Calculated properties

Zr₃GeO₈(001)/hexagonal gallium nitride (101̄0) junction by r2SCAN+rVV10 → ideal work of separation 1.72 J/m², shortest film–substrate distance 1.93 Å, interfacial dipole energy 0.226 eV
gallium phosphide (110)/lanthanum disilicate (011) junction by r2SCAN+rVV10 with HSE06 band edges → ΔEv (GaP relative to La₂Si₂O₇) 2.31 eV, ΔEc (GaP relative to La₂Si₂O₇) -2.43 eV
aluminum(100)/cobalt chromite (110) junction by r2SCAN+rVV10 (remark: this method failed a lab check: work of separation) → ideal work of separation 2.22 J/m²
zinc selenide (110)/neodymium gallate (100) junction, coincidence cell 2 by r2SCAN+rVV10 → ideal work of separation 1.31 J/m², shortest film–substrate distance 1.99 Å, interfacial dipole energy 1.18 eV